DFT results

When the reaction O-Sn(NMe2)3* + H → O-Sn(NMe2)2(NMeCH2)* + H2 (hydrogen abstraction by a radical; following O-H* + Sn(NMe2)4 → O-Sn(NMe2)3* + HNMe2; the grafted Sn is bonded to one O of the surface) on alpha-cristobalite SiO2 (101) surface, single silanol coverage 4.9 /nm² (1.63 nm² simulation cell) is calculated with HSE06-D3(BJ)//r²SCAN+rVV10 (remark: not checked against measurements), the adsorption energy before reaction (negative if bound) is 0.05 eV, the reaction energy (from the separated reactants to the separated products) is -0.49 eV, the reaction energy (from the separated reactants to the adsorbed products, before desorption) is -0.54 eV and the desorption energy of the gaseous product is 0.05 eV.
When the etch step (*N)2(*NH)SiF + CH2F2(g) → (*N)2SiF2 + *NH(CH2F) (CH2F2 breaking the Si-N back bond (to *NH)) on β-Si3N4(0001) surface with 6.0 NH2 and 6.0 NH groups per nm² (in-plane supercell area: 1.50 nm2) is calculated with rev-vdW-DF2//r²SCAN+rVV10 (remark: not checked against measurements), the adsorption energy before reaction (negative if bound) is -0.24 eV.